Formula	Symmetry	System	Method	Result
FeTeS	P2/m, #10	-	mBEEF	V/N 17.6 Å³/atom
In4AlPAs4	I-4m2, #119	(100) surface, t_film = 8.4 Å	DFT-PBEsol	E_vac − E_CBM 4.00 eV
SrZn2F6 (strontium zinc fluoride)	C2/m, #12	-	DFT-PBEsol	V/N 14.6 Å³/atom
Ti3CoZn2 intermetallic	P4/mmm, #123	(110) surface, t_film = 8.5 Å	DFT-PBEsol	magnetization M 0.09 μ_B/atom